{"formula": "gaseous LaH(NHMe)2", "case": "name: hydridobis(methylamido)lanthanum", "xc": "ωB97M-V//ωB97X-D3(BJ)", "N 2p character of the orbital vacated on vertical ionization [%]": 79, "H 1s character of the orbital vacated on vertical ionization [%]": 10, "La 5d character of the orbital vacated on vertical ionization [%]": 7, "root-mean-square radius of the orbital emptied on vertical ionisation [Å]": 1.7}
{"formula": "gaseous HNCO", "case": "name: isocyanic acid", "xc": "ωB97M-V//ωB97X-D3(BJ)", "N 2p character of the orbital vacated on vertical ionization [%]": 60, "O 2p character of the orbital vacated on vertical ionization [%]": 36, "root-mean-square radius of the orbital emptied on vertical ionisation [Å]": 1.4}
{"formula": "gaseous Mg(NMe2)(OH)", "case": "name: (dimethylamido)(hydroxo)magnesium", "xc": "ωB97M-V//ωB97X-D3(BJ)", "N 2p character of the orbital vacated on vertical ionization [%]": 77, "H 1s character of the orbital vacated on vertical ionization [%]": 19, "root-mean-square radius of the orbital emptied on vertical ionisation [Å]": 1.5}
{"formula": "gaseous ReO3(NH2)", "case": "name: amidotrioxorhenium", "xc": "ωB97M-V//ωB97X-D3(BJ)", "N 2p character of the orbital vacated on vertical ionization [%]": 70, "O 2p character of the orbital vacated on vertical ionization [%]": 29, "root-mean-square radius of the orbital emptied on vertical ionisation [Å]": 1.7}
{"formula": "gaseous SiCl3(NHMe)", "case": "name: trichloro(methylamino)silane", "xc": "ωB97M-V//ωB97X-D3(BJ)", "N 2p character of the orbital vacated on vertical ionization [%]": 72, "Cl 3p character of the orbital vacated on vertical ionization [%]": 11, "H 1s character of the orbital vacated on vertical ionization [%]": 10, "root-mean-square radius of the orbital emptied on vertical ionisation [Å]": 1.6}
{"formula": "gaseous GaCl2(NHtBu)", "case": "name: (tert-butylamido)dichlorogallium", "xc": "ωB97M-V//ωB97X-D3(BJ)", "N 2p character of the orbital vacated on vertical ionization [%]": 74, "C 2p character of the orbital vacated on vertical ionization [%]": 12, "Ga 4p character of the orbital vacated on vertical ionization [%]": 4, "root-mean-square radius of the orbital emptied on vertical ionisation [Å]": 1.6}
{"formula": "gaseous WF6(NHMe2)", "case": "name: (dimethylamine)hexafluorotungsten", "xc": "ωB97M-V//ωB97X-D3(BJ)", "N 2p character of the orbital vacated on vertical ionization [%]": 48, "H 1s character of the orbital vacated on vertical ionization [%]": 16, "F 2p character of the orbital vacated on vertical ionization [%]": 14, "C 2p character of the orbital vacated on vertical ionization [%]": 10, "W 5d character of the orbital vacated on vertical ionization [%]": 5, "root-mean-square radius of the orbital emptied on vertical ionisation [Å]": 1.8}
{"formula": "gaseous AlCl(NMe2)2", "case": "name: chlorobis(dimethylamido)aluminium", "xc": "ωB97M-V//ωB97X-D3(BJ)", "N 2p character of the orbital vacated on vertical ionization [%]": 76, "H 1s character of the orbital vacated on vertical ionization [%]": 18, "root-mean-square radius of the orbital emptied on vertical ionisation [Å]": 2.3}